r2SCAN predicts that Sr2CuN2 (I4/mmm) has a shear elastic modulus of 36 GPa and a Young's modulus of elasticity of 93 GPa.

r2SCAN predicts that Sr3YIr8 (P-4m2) has an E_f of -0.47 eV/atom.

Boltzmann equation in the hybrid HSE06 predicts that wolframite-type nickel(II) molybdate (P2/c) (remark: without scattering by spins) has a κph anisotropy ratio (max/min, 300 K, HSE06-BTE) of 2.18, a LTC in the most thermally resistive direction at 300 K from the phonon Boltzmann equation at the HSE06 level of 4.43 W/m-K and an average lattice thermal conductivity at 300 K from the Boltzmann transport equation (HSE06) of 6.72 W/m-K.

PBEsol predicts that Sc4CSb2 (I4/mmm) has a volume per atom of 20.3 A^3/atom.

r2SCAN+rVV10 predicts that the (111) face of KCu3Te2 (C2/m) has a surface formation energy of 0.42 J m-2.

r2SCAN predicts that WSi (P4/nmm) has a root mean square Fermi velocity of 5.92 10⁵ m/s, a Drude plasma frequency for E ∥ a of 3.44 eV, a plasma energy along the b direction of 3.44 eV and an ωp,c of 3.40 eV.

HSE06, with r2SCAN's spin-orbit correction gives HP-bismuth sesquioxide a calculated photodiode band gap of 2.51 eV.

r2SCAN gives the (110) face of β-hafnium molybdate a surface formation energy of 0.56 J m-2.

r2SCAN predicts that the (301) face of V-phase Ti4Ni4Si7 (spin-paired calculation) has a work function of 4.70 eV.

r2SCAN predicts that CaCrP2O7 (P-1) has an E(first peak) − E(first inflection) of 2.6 eV.

the Boltzmann equation for a metal (on r2SCAN's electron-phonon coupling, with PBEsol's spin-orbit correction) predicts that Tl5Pb4 (I4/mmm) has a r2SCAN electron mean free path at 300 K, including any spin-orbit correction of 2.9 nm, an intrinsic (phonon-limited) resistivity ρe-ph at T = 300 K (r²SCAN plus SOC correction, if any) of 70.13 μΩ-cm, a r2SCAN resistivity of a square wire of width 8 nm at 300 K, including any spin-orbit correction of 78.1 μΩ-cm, a τ_Drude (300 K, r2SCAN, SOC-corrected where applicable) of 2.7 fs, a ratio of the largest to the smallest principal resistivity of 1.29 and a phonon-limited electrical resistivity at 300 K in the lowest-resistivity direction of 59.56 μΩ-cm.

r2SCAN predicts that Mg6IrTl2 (P-62m) has a volumetric mass density of 6.61 g/cm³, an E_hull (compound itself excluded from the hull) of -13 meV atom⁻¹, an atomisation energy per atom of 2.59 eV/atom and a DOS at the Fermi level of 0.30 per eV per atom.

a fit to the RPA's screening (on r2SCAN's bands) predicts that Hf3GeO8 (I-42m) has a range-separation parameter of the model dielectric function of 1.51 Å⁻¹.

r2SCAN gives Zr3Ru4In (R-3m) a volume per atom of 17.0 A^3/atom.

r2SCAN predicts that the (01-15) surface of Ag3PbF6 (R-3) (remark: perhaps lowered by a distortion) has a surface formation energy of 0.28 J m-2.

AMSET, without screening, in r2SCAN with spin-orbit coupling predicts that zinc monoarsenide (ZnAs) (Pbca) (temperature: 600, carriers: electrons, doping: 19) has an n-type carrier mobility at 600 K computed with AMSET of 167 cm²/(V s), a S (AMSET, ne = 10¹⁹ cm⁻³, T = 600 K) of -349 μV/K and an AMSET power factor at 600 K and optimal electron doping of 51.6 μW/(cm K²).

r2SCAN gives Heusler Ir2MnGa a volume per atom of 13.9 A^3/atom.

r2SCAN gives ScAsO3 (R3m) a hydrostatic charge constant (dh) of 4.29 pC/N, a minimum principal converse piezoelectric coefficient d with the field along the polar axis of 1.3 pC/N, a maximum shear piezoelectric coefficient of 27.6 pC/N and a max. thickness-shear k² of 15.7 %.

HSE06 predicts that Ca2TeCl2 (P-3m1) has a calculated band-gap energy of 3.58 eV.

r2SCAN gives GaSi3C3N (Pm) a total magnetic moment per atom of 0.00 μB per atom.

Boltzmann equation in the hybrid HSE06 predicts that wolframite-type manganese tungsten oxide (temperature: 300) (remark: without scattering by spins) has an average lattice thermal conductivity at 300 K from the Boltzmann transport equation (HSE06) of 4.39 W/m-K, a LTC in the most thermally resistive direction at 300 K from the phonon Boltzmann equation at the HSE06 level of 2.67 W/m-K and a κph anisotropy ratio (max/min, 300 K, HSE06-BTE) of 2.40.

anisotropic Eliashberg theory in PBEsol predicts that CaPdSi (P2_1/c) has a superconducting transition temperature from anisotropic Eliashberg theory of 0.7 K.

r2SCAN+rVV10 gives the (01-11) surface of SbTe2 (P-3m1) a surface formation energy of 0.30 J m-2.

r2SCAN predicts that the (112) face of Cu6ZnFe2Sn3S12 (I-4) (remark: perhaps lowered by a distortion) has a surface formation energy of 0.47 J m-2.

r2SCAN+rVV10 predicts that Mg2Si3O8 (C2/m) has a bulk modulus B0 of 198 GPa.

r2SCAN, intrinsic part, bands filled at 300 K gives Te3Se (C2/m) a r2SCAN spin Hall conductivity with spin polarization parallel to the spin current of 180 ħ/e S/cm and an intrinsic spin Hall conductivity calculated with r²SCAN of -23 ħ/e S/cm.

HSE06 gives m-zirconium(IV) oxide a lattice thermal conductivity along the a axis at 300 K from the Boltzmann transport equation with HSE06 of 10.37 W/m-K, a lattice thermal conductivity along the b axis at 300 K from the Boltzmann transport equation with HSE06 of 10.76 W/m-K, a c-axis κl at T = 300 K obtained by solving the BTE at the HSE06 level of 9.29 W/m-K, a Λ50 at 300 K (phonon BTE, HSE06) of 24.8 nm, a direction-averaged LTC in the isotopically pure limit at 300 K (phonon BTE at the HSE06 level) of 10.31 W/m-K and a HSE06-BTE ratio of four-phonon to total scattering for heat-conducting modes at T = 300 K of 4.0 %. When ZrO2 (P21/c) is measured, the thermal conductivity is 7.1 W/(m K) (monoclinic, ceramic, 298 K) and the thermal conductivity is 7.1 W/(m K) (monoclinic, ceramic, 298 K, undoped).

Boltzmann equation in r2SCAN predicts that Ba3In2O6 (I4/mmm) has a proportion of κL due to wave-like phonon tunnelling at 300 K (Boltzmann equation, r2SCAN) of 15.00 %, a κL anisotropy (max/min) at 300 K from the r²SCAN phonon BTE of 1.38, a lattice thermal conductivity along the least conductive direction at 300 K (BTE, r2SCAN) of 1.89 W/m-K, a mean fractional phonon linewidth at T = 300 K from r²SCAN Boltzmann transport calculations of 5.60 % and an average lattice thermal conductivity at 300 K (r2SCAN) of 2.37 W/m-K.

r2SCAN+DMFT at 600 K predicts that NaRuO2 (C2/m) has a relative resistivity variation (assumed scattering rate 1/τ → 0.1/τ) of 33 % and a paramagnetic-state electron thermal conductivity at 600 K from dynamical mean-field theory of 1.5 W/m-K.

r2SCAN predicts that CaGeTe2 (Pm) has an e-ph coupling parameter for 0.05 doped holes per atom using the r²SCAN functional of 0.999, an Allen–Dynes log-average phonon frequency (0.05 holes/atom, r2SCAN) of 4.3 meV, a superconducting Tc from an anisotropic r2SCAN calculation at a hole concentration of 0.05 per atom of 3.5 K and a superconducting critical temperature Tc at a hole concentration of 0.05 per atom in r2SCAN of 3.3 K.

a photodiode's simulation (drift-diffusion, with HSE06's gap and AMSET on r2SCAN's bands) predicts that BaSF (C2/m) has a bandwidth-efficiency product of 0.00 GHz and a quantum efficiency at a wavelength of 355 nm of 0.00 %.

HSE06 predicts that CdGaSbS (R3m) has a calculated direct band gap of 0.86 eV, a volumetric mass density of 5.11 g/cm³ and an E_hull (compound itself excluded from the hull) of 13 meV atom⁻¹.